DFT results

Compound & Space group & Case & measured & Functional & Remark & Result \\
\hline
Ge$_5$SiN$_8$ & I$\bar{4}$ & point defect $\mathrm{Vac_{Ge}}^{0}$ (site 1 of 2), 28-atom cell & - & r²SCAN & - & total magnetic moment per cell 4 μB; maximum site-projected spin moment 0.560 μB \\
Ga$_4$Al$_2$Sb$_3$N$_3$ & Pm & - & - & BLYP & - & DOS within ~0.4 eV of E$_F$ 0.206 states/eV per atom \\
AlNbN$_2$Br$_2$ & Pm & two-dimensional crystal, 2 layers & - & PBE+D3(BJ) & - & ionisation energy 5.5 eV \\
In$_4$GaAlP$_6$ & P1 & point defect $\mathrm{Vac_{In}}^{0}$ (site 2 of 4), 36-atom cell, from the pure elements & - & r²SCAN & doubtful: it includes the strain energy of another functional's geometry & E$_{form}$ 4.6 eV \\
Janus SnSSe & - & - & - & r2SCAN+rVV10 & doubtful & direction-averaged hole mass m$_h$ (harmonic mean) 0.687 mₑ \\
Mg$_3$Sc & Pm$\bar{3}$m & point defect $\mathrm{Cd_{Mg}}$, 1 in 24 & - & GGA-PBEsol & - & substitutional energy -0.4 eV \\
disilicon dinitride oxide & - & film with its surfaces parallel to the (110) planes, about 9 Å thick, with Sb for the outermost N & - & PW91 & - & ionisation energy 4.8 eV \\
Ca3Cu2O4Cl2 & I4/mmm & (101) surface, 7.6 Å film & - & GGA-PBE & - & DOS within ~0.2 eV of E$_F$ 0.423 states/eV per atom \\
TiTaWMo(010) surface & Cmm2 & 6.8 Å film & - & GGA-PBE & doubtful: it includes the strain energy of another functional's geometry & γ$_{surf}$ 2.6 J/m^2 \\
wurtzite AlSb & P63mc & (11-20) surface, 8.7 Å film & AlSb (cubic, F-43m): electron affinity 3.6 eV & PBE+D3 & - & E$_{vac}$ − E$_{CBM}$ 3.7 eV \\
HfNi$_2$Sb(10$\bar{1}$0) surface & P6$_3$/mmc & 3.6 Å film & - & MACE-MPA-0 (machine-learned potential) & - & γ$_{surf}$ 2.1 J/m^2 \\
tetradymite-type Sb$_2$SeTe$_2$ & - & two-dimensional crystal, 3 layers & - & PBEsol+D3(BJ) & - & E$_{vac}$ − E$_{CBM}$ 4.4 eV \\
ScNi$_2$ & Fd$\bar{3}$m & - & - & GGA-PBE & - & DOS within ~0.4 eV of E$_F$ 0.837 states/eV per atom \\
Si3C & P-4m2 & Co substituting for Si (next to 2 C), 1 in 24 & - & GGA-PBE & - & substitutional energy -0.8 eV \\
ZrScBC$_2$ & Cmcm & - & - & r²SCAN & - & mean nearest-neighbour (NN) distance of zirconium for a coordination number of 5 2.334 Å \\
Cd$_2$Zn$_2$Te$_3$Se & R3m & - & - & Stillinger-Weber (force field) & doubtful: the cell and its end members may not have kept one structure & enthalpy of mixing ΔH$_{mix}$ from the R3m end members CdZnSe$_2$ and CdZnTe$_2$ -3.742 meV/atom \\
PtPd$_2$ & P$\bar{3}$m1 & point defect $\mathrm{Pb_{Pt}}$, 25% Pb & - & GGA-PBEsol & - & lattice parameter a 2.800 Å; unit-cell edge length c 6.753 Å; average bond length at the dopant site (12 nearest neighbors) 2.805 Å; volumetric strain based on volume per atom 4.251 % \\
Pt2CuAl6 & P-3m1 & (10-10) surface, 7.2 Å film & - & GGA-PBE & - & workfunction 4.4 eV \\
HfTi2N3 & P-3m1 & (10-10) surface, 7.9 Å film & - & SCAN & doubtful: it includes the strain energy of another functional's geometry & γ$_{surf}$ 2.8 J/m^2 \\
Pb5S3Se2 & R-3m & (11-20) surface, 4.2 Å film & - & GGA-PBEsol & - & γ$_{surf}$ 0.3 J/m^2 \\
SnSeTe & - & point defect $\mathrm{As_{Se}}$ in a sheet, 8.33% As & - & GGA-PBEsol & - & out-of-plane distance between the outermost atoms 3.535 Å; average bond length at the dopant site (3 nearest neighbors) 2.687 Å; per-atom area change ΔA/A$_0$ -0.637 % \\
Hf2SeSTe2 & - & two-dimensional (2D) nanosheet & - & GGA-PBE & doubtful & workfunction 4.7 eV \\
GaAl$_2$As$_3$(100) surface & I$\bar{4}$m2 & 6.0 Å film & - & r²SCAN & - & ionisation energy 5.5 eV \\
ThPt2Si2 & P4/nmm & (100) surface, 8.5 Å film & - & DFT-LDA & - & DOS within ~0.2 eV of E$_F$ 0.609 states/eV per atom \\
In$_3$PSb$_2$ & P3m1 & point defect $\mathrm{Pb_{In}}$ (next to 4 Sb), 1 in 12 & - & GGA-PBEsol & - & substitutional energy 0.9 eV \\
LiBC & P63/mmc & (11-20) surface, 6.9 Å film & - & PBE0@PBE & - & calculated energy band gap 2.3 eV \\
Bi$_3$SbTe$_6$ & Cm & two-dimensional crystal, 1 layer & - & HSE06+D3(BJ) & - & calculated energy band gap 1.3 eV \\
palladium diantimonide & Pa$\bar{3}$ & - & - & AM05 & - & DOS within ~0.4 eV of E$_F$ 0.342 states/eV per atom \\
Zn$_3$S$_2$Se & Cm & - & - & PBE0 & - & calculated energy band gap 3.6 eV \\
ferroelectric lithium tantalate(11$\bar{2}$0) surface & - & 10.4 Å film & - & r2SCAN+rVV10 & - & ionisation energy 7.2 eV \\
La$_2$Ni$_5$Cu$_5$ & Amm2 & - & - & SevenNet-0 (machine-learned potential) & - & formation energy from the elements -0.3 eV/atom \\
SiGe(100) surface & Imm2 & 3.9 Å film, hydrogen-capped & - & GGA-PBEsol & - & centre-to-centre vertical distance between the film's highest and lowest atoms other than hydrogen 1.953 Å; d$_{min}$ (non-H atoms only) 2.341 Å \\